DFT (LDA) run on P42/nmc-phase Hf0.5Zr0.5O2 whose cation sites are 12.5% Y and whose anion sites are 6.25% F, stress-free, one quasi-random Hf14Zr14Y4O60F4 cell (remark: not checked against measurements) finished: shortest lattice parameter of the pseudocubic cell = 5.055 Å, middle pseudocubic lattice parameter = 5.059 Å, pseudocubic long-axis length = 5.143 Å
r2SCAN+rVV10 run on O-deficient, Mg-doped monoclinic Hf0.5Zr0.5O2 (P21/c), 6.25% of cation sites holding Mg and 3.12% of O sites empty for charge neutrality, clamped to the polar phase's (111) plane at -2% biaxial strain, in its own lowest orientation, one quasi-random Hf15Zr15Mg2O62 cell (remark: not checked against measurements; the monoclinic phase is strongly distorted) finished: shortest lattice parameter of the pseudocubic cell = 5.055 Å, middle pseudocubic lattice parameter = 5.132 Å, pseudocubic long-axis length = 5.292 Å
DFT-r2SCAN run on non-polar orthorhombic (Pbcn) HfO2 with Be on 3.12% of the cation sites and compensating vacancies on 1.56% of the O sites, clamped to the polar phase's (111) plane at +2% biaxial strain, in its own lowest orientation, one quasi-random Hf31BeO63 cell (remark: not checked against measurements) finished: shortest lattice parameter of the pseudocubic cell = 5.008 Å, middle pseudocubic lattice parameter = 5.186 Å, pseudocubic long-axis length = 5.554 Å
r2SCAN+rVV10 run on m-phase ZrO2 (P21/c) containing strontium at 3.12% and niobium at 6.25% of all cations, stress-free, one quasi-random Zr29Nb2SrO64 cell (remark: not checked against measurements) finished: shortest lattice parameter of the pseudocubic cell = 5.130 Å, middle pseudocubic lattice parameter = 5.240 Å, pseudocubic long-axis length = 5.284 Å
r2SCAN+rVV10 run on m-phase HfO2 (P21/c) containing scandium at 6.25% and vanadium at 6.25% of all cations, stress-free, one quasi-random Hf28Sc2V2O64 cell (remark: not checked against measurements) finished: shortest lattice parameter of the pseudocubic cell = 5.065 Å, middle pseudocubic lattice parameter = 5.147 Å, pseudocubic long-axis length = 5.280 Å
DFT (LDA) run on polar o-HfO2 with 6.25% of the cations replaced by Ti, clamped to the polar phase's (001) plane at 0% biaxial strain, in its own lowest orientation, one quasi-random Hf30Ti2O64 cell (remark: not checked against measurements) finished: shortest lattice parameter of the pseudocubic cell = 4.958 Å, middle pseudocubic lattice parameter = 4.982 Å, pseudocubic long-axis length = 5.170 Å
DFT (LDA) run on polar orthorhombic (Pca21) HfO2 with Y on 6.25% of the cation sites and compensating vacancies on 1.56% of the O sites, clamped to the polar phase's (001) plane at -3% biaxial strain, in its own lowest orientation, one quasi-random Hf30Y2O63 cell (remark: not checked against measurements) finished: shortest lattice parameter of the pseudocubic cell = 4.843 Å, middle pseudocubic lattice parameter = 5.038 Å, pseudocubic long-axis length = 5.257 Å
DFT-PBEsol run on tetragonal (P42/nmc) Hf0.5Zr0.5O2 with N on 3.12% of the anion sites and compensating vacancies on 1.56% of the O sites, clamped to the polar phase's (111) plane at +2% biaxial strain, in its own lowest orientation, one quasi-random Hf16Zr16O61N2 cell (remark: not checked against measurements; the tetragonal cell is distorted, and is tetragonal only on average) finished: shortest lattice parameter of the pseudocubic cell = 5.095 Å, middle pseudocubic lattice parameter = 5.111 Å, pseudocubic long-axis length = 5.186 Å
DFT-r2SCAN run on tetragonal (P42/nmc) Hf0.5Zr0.5O2 with Al on 6.25% of the cation sites and Cl on 3.12% of the anion sites, stress-free, one quasi-random Hf15Zr15Al2O62Cl2 cell (remark: not checked against measurements) finished: shortest lattice parameter of the pseudocubic cell = 5.101 Å, middle pseudocubic lattice parameter = 5.102 Å, pseudocubic long-axis length = 5.279 Å
r2SCAN+rVV10 run on m-phase Hf0.5Zr0.5O2 (P21/c) containing scandium at 12.5% and molybdenum at 6.25% of all cations, stress-free, one quasi-random Hf13Zr13Sc4Mo2O64 cell (remark: not checked against measurements) finished: shortest lattice parameter of the pseudocubic cell = 5.087 Å, middle pseudocubic lattice parameter = 5.191 Å, pseudocubic long-axis length = 5.248 Å
DFT-PBEsol run on antipolar orthorhombic Pbca ZrO2 with a lanthanum cation fraction of 12.5% and a compensating oxygen-vacancy concentration of 3.12% of O sites, clamped to the polar phase's (001) plane at 0% biaxial strain, in its own lowest orientation, one quasi-random Zr28La4O62 cell (remark: not checked against measurements) finished: shortest lattice parameter of the pseudocubic cell = 5.127 Å, middle pseudocubic lattice parameter = 5.168 Å, pseudocubic long-axis length = 5.257 Å
DFT (LDA) run on antipolar orthorhombic (Pbca) Hf0.25Zr0.75O2 with Sr on 3.12% of the cation sites and compensating vacancies on 1.56% of the O sites, stress-free, one quasi-random Zr24Hf7SrO63 cell (remark: not checked against measurements) finished: shortest lattice parameter of the pseudocubic cell = 4.983 Å, middle pseudocubic lattice parameter = 5.049 Å, pseudocubic long-axis length = 5.214 Å